Computed values

amorphous mixed oxide of indium, gallium and zinc in the atomic proportions 1:3:6, O atom (bonded to 1 Ga and 3 Zn at 1.90 to 2.22 Å), quenched structure 4, no defects by r²SCAN with semicore states (remark: such values missed their lab check; a learned potential made the glass) -> quadrupole coupling C_Q of ¹⁷O -2.68 MHz
F-decorated asymmetric Σ75 (3 -4 0)/(2 -11 10) GB (52.2°) in fcc Cu, lowest-lying configuration found, 2.09 solute atoms nm⁻² by DFT (r2SCAN) -> shortest F-Cu distance 2.05 Å, mean Bader charge of the F solute atoms -0.77 e, mean Voronoi volume of the F solute atoms 11.7 Å³
bixbyite In2O3 (space group Ia-3), W on In's site next to interstitial O, charge +1, on the In site with 6 O at 2.13 to 2.23 Å, atom: O with 1 W at 1.93 Å and 3 In at 2.27 to 2.40 Å, 1.9 Å from the defect by PBEsol ΔSCF on r²SCAN geometries (remark: such values missed their lab check) -> core-level O 1s binding-energy shift (relative to the perfect crystal) 0.89 eV
H-covered Si(001)-2×1, with one P atom just under the site, reaction H(g) + H* → H2(g) (abstraction by a radical) at a surface Si atom, 2.36 nm² cell by r²SCAN+rVV10 (remark: this method missed its lab check on barriers; no saddle was found) -> activation barrier (from the start of the path) 0.00 eV, overall barrier (largest rise from any state to a later one, desorption included) 0.04 eV